Simulation summary

PbCd5S3Te3 in #8, neutral Pb antisite on the Cd site (Pb_Cd) (site 4 of 5), 36-atom simulation cell / r2SCAN meta-GGA / mean outward shift of the defect site's first shell of neighbours: 0.185 Å / largest shift of a host atom: 0.434 Å
La2RuPd in #225, neutral Pd antisite on the La site (Pd_La), 32-atom simulation cell / r2SCAN meta-GGA / mean outward shift of the defect site's first shell of neighbours: 0.026 Å / largest shift of a host atom: 0.258 Å
Mg3HfZr12 in #123, neutral Zr vacancy (V_Zr) (site 4 of 5), 32-atom simulation cell / r2SCAN meta-GGA / mean outward shift of the defect site's first shell of neighbours: -0.007 Å / largest shift of a host atom: 0.098 Å
SbTe5 in #10, neutral Te vacancy (V_Te) (next to 6 Te), 48-atom simulation cell / r2SCAN meta-GGA / mean outward shift of the defect site's first shell of neighbours: -0.066 Å / largest shift of a host atom: 0.265 Å
TiFe2Ir in #216, neutral Ti vacancy (V_Ti), 32-atom simulation cell / DFT (PBEsol) / mean outward shift of the defect site's first shell of neighbours: -0.067 Å / largest shift of a host atom: 0.084 Å
BaAgAlH6 in #216, neutral Al vacancy (V_Al), 36-atom simulation cell / DFT (PBEsol) / mean outward shift of the defect site's first shell of neighbours: 0.336 Å / largest shift of a host atom: 0.336 Å
Ag7Cu in #139, neutral Cu antisite on the Ag site (Cu_Ag) (next to 8 Ag and 4 Cu), 32-atom simulation cell / r2SCAN meta-GGA / mean outward shift of the defect site's first shell of neighbours: -0.053 Å / largest shift of a host atom: 0.065 Å
Ca2Pt3CuAl4 in #115, neutral Ca antisite on the Pt site (Ca_Pt) (5-fold site), 30-atom simulation cell / r2SCAN meta-GGA / mean outward shift of the defect site's first shell of neighbours: 0.386 Å / largest shift of a host atom: 0.490 Å
CePdSb2 in P4/nmm, neutral Sb vacancy (4-fold site), 32-atom cell / r2SCAN meta-GGA / mean outward shift of the defect site's first shell of neighbours: -0.314 Å / largest shift of a host atom: 0.316 Å
TiRhCoIn in #119, neutral Rh antisite on the Ti site (Rh_Ti), 32-atom simulation cell / r2SCAN meta-GGA / mean outward shift of the defect site's first shell of neighbours: 0.003 Å / largest shift of a host atom: 0.024 Å
Zr8NO3 in #12, neutral Zr vacancy (V_Zr) (site 2 of 3), 36-atom simulation cell / r2SCAN meta-GGA / mean outward shift of the defect site's first shell of neighbours: 0.132 Å / largest shift of a host atom: 0.146 Å
Cs4ZnAs2 in #166, neutral Cs vacancy (V_Cs) (4-fold site), 28-atom simulation cell / r2SCAN meta-GGA / mean outward shift of the defect site's first shell of neighbours: 0.191 Å / largest shift of a host atom: 0.392 Å
Sc7NiBr12 in R-3, neutral Br vacancy (site 2 of 2), 40-atom cell / r2SCAN meta-GGA / mean outward shift of the defect site's first shell of neighbours: -0.124 Å / largest shift of a host atom: 0.391 Å
Al3B3N5P in #8, neutral Al antisite on the B site (Al_B) (next to 3 N), 36-atom simulation cell / HSE06+D3 (remark: doubtful: the cells may differ in a second way, such as a distortion that only some of them made, so their differences needn't come from the stated change) / mean outward shift of the defect site's first shell of neighbours: 0.329 Å / largest shift of a host atom: 0.777 Å
Y6As5S in #12, neutral Y vacancy (V_Y) (site 2 of 2), 36-atom simulation cell / r2SCAN meta-GGA / mean outward shift of the defect site's first shell of neighbours: 0.052 Å / largest shift of a host atom: 0.145 Å
TaTi5C4Si2 in #164, neutral Ti vacancy (V_Ti) (site 3 of 3), 48-atom simulation cell / r2SCAN meta-GGA / mean outward shift of the defect site's first shell of neighbours: 0.094 Å / largest shift of a host atom: 0.115 Å
La2AuGe in #11, neutral La antisite on the Au site (La_Au), 32-atom simulation cell / r2SCAN meta-GGA / mean outward shift of the defect site's first shell of neighbours: 0.080 Å / largest shift of a host atom: 0.213 Å
V4HfTiO10 in #38, neutral O vacancy (Vac_O) (next to 1 Hf and 2 V), 48-atom simulation cell / HSE06 hybrid DFT / mean outward shift of the defect site's first shell of neighbours: -0.029 Å / largest shift of a host atom: 0.153 Å
chalcopyrite ZnGeSb2, neutral Zn vacancy (V_Zn), 32-atom simulation cell / r2SCAN meta-GGA / mean outward shift of the defect site's first shell of neighbours: -0.268 Å / largest shift of a host atom: 0.278 Å
Ti2AlC in #166, neutral Ti vacancy (V_Ti), 28-atom simulation cell / r2SCAN meta-GGA / mean outward shift of the defect site's first shell of neighbours: 0.091 Å / largest shift of a host atom: 0.092 Å
Fe5GaP in #123, neutral Fe antisite on the P site (Fe_P), 28-atom simulation cell / DFT (PBEsol) / mean outward shift of the defect site's first shell of neighbours: 0.044 Å / largest shift of a host atom: 0.096 Å
Tl3TiOF5 in #1, neutral Tl vacancy (V_Tl) (site 3 of 3), 30-atom simulation cell / HSE06 hybrid DFT / mean outward shift of the defect site's first shell of neighbours: 0.059 Å / largest shift of a host atom: 0.873 Å
LaTl5S4 in #2, neutral S vacancy (V_S) (next to 2 La and 4 Tl), 30-atom simulation cell / r2SCAN meta-GGA / mean outward shift of the defect site's first shell of neighbours: 0.099 Å / largest shift of a host atom: 0.565 Å
CdZnIn4O8 in #12, neutral O vacancy (V_O) (next to 3 In and 1 Zn), 28-atom simulation cell / r2SCAN meta-GGA / mean outward shift of the defect site's first shell of neighbours: 0.009 Å / largest shift of a host atom: 0.225 Å
K2FeGeTe4 in I-42m, neutral K vacancy, 32-atom cell / r2SCAN meta-GGA / mean outward shift of the defect site's first shell of neighbours: -0.068 Å / largest shift of a host atom: 0.438 Å
NiCuAl3 in #160, neutral Al vacancy (V_Al) (next to 6 Al, 3 Cu and 3 Ni), 35-atom simulation cell / r2SCAN meta-GGA / mean outward shift of the defect site's first shell of neighbours: -0.007 Å / largest shift of a host atom: 0.058 Å
ordered CdSe0.4Te0.6 in #44, neutral Te vacancy (V_Te) (site 2 of 2), 30-atom simulation cell / HSE06 hybrid DFT / mean outward shift of the defect site's first shell of neighbours: -0.106 Å / largest shift of a host atom: 0.906 Å
YRh4NiGa2 in #123, neutral Rh vacancy (V_Rh), 32-atom simulation cell / r2SCAN meta-GGA / mean outward shift of the defect site's first shell of neighbours: -0.021 Å / largest shift of a host atom: 0.169 Å
Cs4HF3 in #221, neutral H vacancy (V_H), 32-atom simulation cell / r2SCAN meta-GGA / mean outward shift of the defect site's first shell of neighbours: 0.056 Å / largest shift of a host atom: 0.056 Å
Pb3SnS4 in #11, neutral Pb vacancy (V_Pb) (site 3 of 3), 32-atom simulation cell / r2SCAN meta-GGA / mean outward shift of the defect site's first shell of neighbours: 0.172 Å / largest shift of a host atom: 0.467 Å
Ca2RhAgN in P4/mmm, neutral Ag vacancy, 30-atom cell / r2SCAN meta-GGA / mean outward shift of the defect site's first shell of neighbours: -0.001 Å / largest shift of a host atom: 0.019 Å
Sn2Ge3SiN8 in #160, neutral Ge vacancy (V_Ge), 28-atom simulation cell / r2SCAN meta-GGA / mean outward shift of the defect site's first shell of neighbours: 0.168 Å / largest shift of a host atom: 0.320 Å